Computed values

When benzenethiol adsorbed on methylated a-SiO2 (SiOCH model) with 2.8 Si-CH3 and 1.4 OH per nm² (1.45 nm² cell) is calculated with HSE06-D3(BJ)//r2SCAN+rVV10 (remark: not checked against measurements; one patch of a glass that a learned potential made; the slab may have a lower form), the molecular adsorption energy (negative if bound) is -0.98 eV.